Computed values

## a-InZnO (In:Zn = 2:1), O atom (bonded to 3 In; 2.81 Å from the defect) at interstitial H (charge -1; as H on metal; nearest metals In at 1.8 Å, In at 1.9 Å, Zn at 2.9 Å, In at 3.0 Å and Zn at 3.4 Å)
r2SCAN results
remark: such values missed their lab check; a learned potential made the glass; usually not the lowest form at this charge
NQCC C_Q for ¹⁷O: 5.30 MHz
quadrupole asymmetry parameter η: 0.47

## amorphous indium gallium zinc oxide with an atomic ratio of In:Ga:Zn = 3:1:2, O atom (bonded to 3 In and 1 Zn; 2.86 Å from the defect) at interstitial H (charge -1; as H on metal; nearest metals Ga at 1.8 Å, In at 1.8 Å, Zn at 2.9 Å, In at 3.0 Å and In at 3.3 Å)
HSE06 on r2SCAN geometries results
remark: such values missed their lab check; a learned potential made the glass; usually not the lowest form at this charge
NQCC C_Q for ¹⁷O: 1.54 MHz

## amorphous indium gallium zinc oxide with an atomic ratio of In:Ga:Zn = 5:1:3, O atom (bonded to 1 In and 2 Ga; 3.64 Å from the defect) at an O vacancy holding one H (charge -1; as H on metal; the missing O was bonded to 2 In, 1 Ga and 1 Zn; nearest metals In at 1.8 Å, In at 1.9 Å, In at 2.7 Å, In at 3.3 Å and Ga at 3.6 Å)
HSE06 on r2SCAN geometries results
remark: such values missed their lab check; a learned potential made the glass; it may ionize in a larger cell; metals trap two of the electrons, and in HSE06 such forms are almost never as stable as charge +1
NQCC C_Q for ¹⁷O: 3.85 MHz

## amorphous indium gallium zinc oxide with an atomic ratio of In:Ga:Zn = 2:3:1, O atom (bonded to 3 In and 1 Ga; 3.33 Å from the defect) at interstitial H (charge +1; as a hydroxyl; nearest metals Ga at 2.4 Å, Ga at 2.7 Å, In at 2.7 Å, Zn at 2.8 Å and Ga at 2.9 Å)
r2SCAN results
remark: such values missed their lab check; a learned potential made the glass
NQCC C_Q for ¹⁷O: -2.02 MHz
quadrupole asymmetry parameter η: 0.88

## amorphous indium gallium zinc oxide with an atomic ratio of In:Ga:Zn = 2:1:1, O atom (bonded to 1 In, 1 Ga and 1 Zn; 2.91 Å from the defect) at an O vacancy holding one H (charge -1; as H on metal; the missing O was bonded to 1 In and 2 Ga; nearest metals Ga at 1.9 Å, In at 2.0 Å, Ga at 2.7 Å, Zn at 3.1 Å and Zn at 3.3 Å)
r2SCAN results
remark: such values missed their lab check; a learned potential made the glass; it may ionize in a larger cell; metals trap two of the electrons, and in HSE06 such forms are almost never as stable as charge +1
NQCC C_Q for ¹⁷O: 5.29 MHz
quadrupole asymmetry parameter η: 0.65

## amorphous In-Ga-Zn oxide (In:Ga:Zn = 1:3:2), O atom (bonded to 1 Ga and 2 Zn; 3.32 Å from the defect) at interstitial H (charge -1; as a hydroxyl; nearest metals Zn at 2.4 Å, Zn at 2.5 Å, Zn at 2.8 Å, In at 2.9 Å and Ga at 2.9 Å)
HSE06 on r2SCAN geometries results
remark: such values missed their lab check; a learned potential made the glass; metals trap two of the electrons, and in HSE06 such forms are almost never as stable as charge +1
NQCC C_Q for ¹⁷O: 3.79 MHz

## amorphous InGaZnO4, O atom (bonded to 2 In and 1 Ga; 2.71 Å from the defect) at an O vacancy holding two H (charge 0; as two H on metals; the missing O was bonded to 2 Ga and 1 Zn; nearest metals Ga at 1.7 Å, Ga at 1.9 Å, Zn at 2.0 Å, Zn at 3.8 Å and In at 3.9 Å)
HSE06 on r2SCAN geometries results
remark: such values missed their lab check; a learned potential made the glass
NQCC C_Q for ¹⁷O: 4.46 MHz

## amorphous indium gallium zinc oxide with an atomic ratio of In:Ga:Zn = 2:2:1, O atom (bonded to 1 In and 2 Ga at 1.82 to 2.24 Å), defect-free, quenched sample 2
r2SCAN results
remark: such values missed their lab check; a learned potential made the glass
NQCC C_Q for ¹⁷O: 4.52 MHz
quadrupole asymmetry parameter η: 0.56

## amorphous indium gallium zinc oxide with an atomic ratio of In:Ga:Zn = 1:4:1, O atom (bonded to 1 In and 2 Ga; 2.15 Å from the defect) at interstitial H (charge -1; as a hydroxyl; nearest metals Ga at 2.4 Å, Ga at 2.4 Å, Ga at 2.5 Å, In at 2.7 Å and In at 2.9 Å)
r2SCAN results
remark: such values missed their lab check; a learned potential made the glass; metals trap two of the electrons, and in HSE06 such forms are almost never as stable as charge +1; includes a lasting rearrangement of the glass
NQCC C_Q for ¹⁷O: 6.14 MHz
quadrupole asymmetry parameter η: 0.45

## a-InGaO (In:Ga = 3:1), O atom (of a hydroxyl; neighbours In at 2.08 Å (which has 5 O), In at 2.19 Å (6 O); H at 0.970 Å; 0.97 Å from the defect) at interstitial H (charge +1; as a hydroxyl; nearest metals In at 2.6 Å, In at 2.6 Å, Ga at 2.8 Å, In at 2.8 Å and In at 3.2 Å)
HSE06 on r2SCAN geometries results
remark: such values missed their lab check; a learned potential made the glass; includes a lasting rearrangement of the glass
NQCC C_Q for ¹⁷O: -6.86 MHz
quadrupole asymmetry parameter η: 0.48

## amorphous indium gallium zinc oxide with an atomic ratio of In:Ga:Zn = 2:1:3, O atom (bonded to 1 In, 1 Ga and 2 Zn; 3.49 Å from the defect) at an O vacancy holding two H (charge 0; as two H on metals; the missing O was bonded to 1 In, 1 Ga and 2 Zn; nearest metals Ga at 1.9 Å, Zn at 2.1 Å, Zn at 2.1 Å, In at 2.4 Å and Zn at 3.3 Å)
HSE06 on r2SCAN geometries results
remark: such values missed their lab check; a learned potential made the glass
NQCC C_Q for ¹⁷O: 4.45 MHz

## amorphous-phase Ga₂O₃, O atom (bonded to 3 Ga; 3.99 Å from the defect) at an O vacancy (charge 0; the missing O was bonded to 3 Ga; nearest metals Ga at 1.6 Å, Ga at 1.6 Å, Ga at 1.9 Å, Ga at 3.4 Å and Ga at 3.5 Å)
HSE06 on r2SCAN geometries results
remark: such values missed their lab check; a learned potential made the glass; the sign means little, as η is near 1
NQCC C_Q for ¹⁷O: 2.77 MHz

## a-InGaO (In:Ga = 1:1), O atom (neighbours Ga at 1.82 Å (which has 4 O), Ga at 2.05 Å (5 O), In at 2.19 Å (5 O); 2.48 Å from the defect) at an O vacancy holding one H (charge -1; as H on metal; the missing O was bonded to 1 In and 2 Ga; nearest metals In at 1.5 Å, Ga at 1.7 Å, Ga at 2.7 Å, Ga at 3.5 Å and In at 3.7 Å)
LAK on r2SCAN geometries results
remark: such values missed their lab check; a learned potential made the glass; metals trap two of the electrons, and in HSE06 such forms are almost never as stable as charge +1
NQCC C_Q for ¹⁷O: 5.40 MHz
quadrupole asymmetry parameter η: 0.10

## a-GaZnO (Ga:Zn = 1:5), O atom (bonded to 1 Ga and 3 Zn; 3.28 Å from the defect) at an O vacancy (charge 0; the missing O was bonded to 4 Zn; nearest metals Zn at 1.4 Å, Zn at 1.9 Å, Zn at 1.9 Å, Ga at 3.3 Å and Zn at 3.5 Å)
r2SCAN results
remark: such values missed their lab check; a learned potential made the glass
NQCC C_Q for ¹⁷O: 2.31 MHz
quadrupole asymmetry parameter η: 0.29

## amorphous-phase In₂O₃, O atom (bonded to 3 In at 2.10 to 2.12 Å), defect-free, quenched sample 4
r2SCAN with semicore states results
remark: such values missed their lab check; a learned potential made the glass
NQCC C_Q for ¹⁷O: 4.88 MHz

## amorphous In-Zn oxide (In:Zn = 1:3), O atom (bonded to 1 In and 3 Zn; 2.87 Å from the defect) at interstitial H (charge -1; as a hydroxyl; nearest metals Zn at 2.0 Å, Zn at 2.2 Å, Zn at 2.6 Å, In at 2.6 Å and Zn at 2.7 Å)
HSE06 on r2SCAN geometries results
remark: such values missed their lab check; a learned potential made the glass; it may ionize in a larger cell; metals trap two of the electrons, and in HSE06 such forms are almost never as stable as charge +1
NQCC C_Q for ¹⁷O: 3.30 MHz

## amorphous indium gallium zinc oxide with an atomic ratio of In:Ga:Zn = 3:1:1, O atom (bonded to 1 In, 1 Ga and 2 Zn at 1.91 to 2.47 Å), defect-free, quenched sample 1
HSE06 on r2SCAN geometries results
remark: such values missed their lab check; a learned potential made the glass
NQCC C_Q for ¹⁷O: -3.58 MHz

## amorphous In-Ga-Zn oxide (In:Ga:Zn = 4:1:1), O atom (bonded to 2 In and 2 Zn; 3.72 Å from the defect) at interstitial H (charge +1; as a hydroxyl; nearest metals In at 2.6 Å, Zn at 2.6 Å, In at 2.7 Å, In at 2.8 Å and Ga at 3.2 Å)
LAK on r2SCAN geometries results
remark: such values missed their lab check; a learned potential made the glass
NQCC C_Q for ¹⁷O: -1.95 MHz

## amorphous In-Ga-Zn oxide (In:Ga:Zn = 10:1:1), O atom (bonded to 3 In; 3.46 Å from the defect) at an O vacancy holding one H (charge +1; as H on metal; the missing O was bonded to 3 In and 1 Zn; nearest metals In at 2.1 Å, In at 2.2 Å, Zn at 2.4 Å, In at 2.8 Å and In at 3.4 Å)
r2SCAN results
remark: such values missed their lab check; a learned potential made the glass; the sign means little, as η is near 1
NQCC C_Q for ¹⁷O: -2.48 MHz
quadrupole asymmetry parameter η: 0.93

## a-InGaO (In:Ga = 1:2), O atom (bonded to 1 In and 2 Ga at 1.84 to 2.04 Å), defect-free, quenched sample 1
r2SCAN with semicore states results
remark: such values missed their lab check; a learned potential made the glass
NQCC C_Q for ¹⁷O: 4.65 MHz

## a-InGaO (In:Ga = 2:1), O atom (bonded to 1 In and 2 Ga; 2.76 Å from the defect) at an O vacancy holding one H (charge -1; as H on metal; the missing O was bonded to 2 In and 1 Ga; nearest metals In at 1.8 Å, In at 2.2 Å, Ga at 2.9 Å, Ga at 3.2 Å and Ga at 3.2 Å)
r2SCAN results
remark: such values missed their lab check; a learned potential made the glass; it may ionize in a larger cell; metals trap two of the electrons, and in HSE06 such forms are almost never as stable as charge +1
NQCC C_Q for ¹⁷O: 4.96 MHz
quadrupole asymmetry parameter η: 0.14

## amorphous indium gallium zinc oxide with an atomic ratio of In:Ga:Zn = 4:2:3, O atom (bonded to 1 In, 1 Ga and 2 Zn; 2.46 Å from the defect) at interstitial H (charge -1; as H on metal; nearest metals Ga at 1.6 Å, Zn at 2.0 Å, In at 2.7 Å, Zn at 3.0 Å and Zn at 3.3 Å)
r2SCAN results
remark: such values missed their lab check; a learned potential made the glass; usually not the lowest form at this charge
NQCC C_Q for ¹⁷O: -2.52 MHz
quadrupole asymmetry parameter η: 0.82

## amorphous Ga-Zn oxide (Ga:Zn = 1:1), O atom (bonded to 2 Ga and 1 Zn; 2.40 Å from the defect) at interstitial H (charge -1; as H on metal; nearest metals Zn at 1.6 Å, Zn at 1.9 Å, Ga at 2.2 Å, Ga at 3.0 Å and Ga at 3.1 Å)
r2SCAN results
remark: such values missed their lab check; a learned potential made the glass; usually not the lowest form at this charge
NQCC C_Q for ¹⁷O: 4.56 MHz
quadrupole asymmetry parameter η: 0.34

## amorphous indium gallium zinc oxide with an atomic ratio of In:Ga:Zn = 3:2:1, O atom (bonded to 1 In, 1 Ga and 1 Zn at 1.80 to 2.11 Å) (the higher in coupling of 2 such), defect-free, quenched sample 2
LAK on r2SCAN geometries results
remark: such values missed their lab check; a learned potential made the glass
NQCC C_Q for ¹⁷O: 4.27 MHz